| Formula | Symmetry | Method | D(E) averaged from about 0.2 eV below to about 0.2 eV above EF [states/eV per atom] |
|---|---|---|---|
| Zr4B3C | Pm-3m | r2SCAN-L | 0.501 |